Computed values

LaAgGa5 [P4/mmm] was studied in DFT (r2SCAN), where its La 5d orbital occupancy per atom equals 2.5, its band center ε_5d − EF of occupied La states equals -2.93 eV, its La 4f orbital occupancy per atom equals 0.2, its band center ε_4f − EF of occupied La states equals -1.32 eV, its Ag 4d orbital occupancy per atom equals 9.6 and its band center ε_4d − EF of occupied Ag states equals -6.05 eV.
Within DFT (r2SCAN), CaMg₂In₄ [I4/mmm] is found to have a plasma energy ħω_p of 6.18 eV, a Fermi-surface rms average of vF of 9.27 ×10⁵ m/s, a resistivity–mean free path product (ρλ) of 12.7 ×10⁻¹⁶ Ω m², a lowest free-carrier plasma energy of 6.10 eV, an ωp,max of 6.34 eV and a resistivity–mean free path product along the best axis of 12.1 ×10⁻¹⁶ Ω m².
U₂Co₃Si₅ [Ibam] was studied in DFT (r2SCAN), where its ⟨q_Bader⟩(U) equals 1.52 e, its ⟨q_Bader⟩(Co) equals -0.77 e and its ⟨q_Bader⟩(Si) equals -0.15 e.
Within r²SCAN+rVV10, La₆PtSe₃S₂ [C2/m] is found to have a reflectivity (450 nm) of 17 %, a reflectivity (550 nm) of 14 %, a reflectivity (633 nm) of 37 % and a reflectivity (650 nm) of 40 %.
Ag₄Cu₆F₁₉ [I23] was studied in DFT (r2SCAN), where its nearest-neighbour Cu–F distance equals 1.88 Å and its nearest-neighbour Ag–F distance equals 2.32 Å.
beta-calcium borohydride [P4₂/m] was studied in DFT (r2SCAN), where its main component Vzz of the EFG tensor at Ca equals 1.72 ×10²¹ V/m², its EFG asymmetry (Ca) equals 0.86, its absolute value of the nuclear quadrupole coupling constant of calcium equals 1.70 MHz, its position of the highest-frequency peak in the calcium NQR spectrum equals 0.335 MHz, its main component Vzz of the EFG tensor at B equals -0.149 ×10²¹ V/m² and its EFG asymmetry (B) equals 0.17.
Within DFT (r2SCAN), Tb₂MnGa₆ [Fm-3m] is found to have a local magnetic moment on Mn excluding 4f moments of 2.96 μ_B and a local magnetic moment on Ga excluding 4f moments of -0.04 μ_B.
Within r²SCAN+rVV10, Cs₂PaBr₂Cl₄ [C2/m] is found to have a modulus of the Pa atomic spin moment with SO coupling of 0.86 μ_B and a total spin magnetic moment with spin-orbit coupling of 0.94 μB per formula unit.